According to DFT (LDA), a sheet of AlAsSiS (P3m1) (3 layers) (remark: doubtful) has a VBM depth below vacuum of 5.91 eV. According to HISS, a (100) surface slab of BaAgCuSb2 (about 7 Å thick (on the ordered crystal's own axes), with Co for the outermost Cu) has a magnetic moment of 0.27 Bohr magnetons per atom. According to PET-OMAD-S (machine-learned potential), Pd4Au4Bi (I4/mmm) has a volume per atom of 16.6 Å^3/atom. According to optB88-vdW, Mg4N2HF (Imma) (remark: doubtful: it includes the strain energy of another functional's geometry) has a ΔE_f of -1.47 eV atom⁻¹.